First-principles data

Mg₂₀Ti₇O₂₆ in R3m, #160 | HSE06 | computed electronic band gap: 1.3 eV
Na3LiCd4Al4P8 in P1 | HSE06 | computed electronic band gap: 2.2 eV
Tl2Ga2Se3S in Aea2 | DD-r²SCANH with spin-orbit coupling | computed electronic band gap: 1.6 eV
NdCoGe in P4/nmm, #129 | r²SCAN+rVV10 (remark: 4f levels left out) | computed electronic band gap: 0.0 eV
Cs₇MgTe₅F₂₃ in P1̄, #2 | HSE06 | computed electronic band gap: 2.8 eV
KCuSc2Se4 in Cmcm | r2SCAN | computed electronic band gap: 0.8 eV
TiTa₂AlB₄ in P6₃/mmc, #194 | r2SCAN | computed electronic band gap: 0.0 eV
NaAlTe₂ in Pna2₁, #33 | HSE06 | computed electronic band gap: 3.1 eV